{"compound": "monoclinic Li₂LaScTe₄", "space_group": "P2/m", "method": "PET-MAD-S 1.6 (machine-learned potential)", "remark": "without LO-TO splitting", "highest zone-center phonon frequency [cm-1]": 249}
{"compound": "D022 NbAl3", "space_group": "I4/mmm", "system": "-1.5% uniaxial strain along [100]", "method": "WC", "remark": "without LO-TO splitting", "highest zone-center phonon frequency [cm-1]": 372}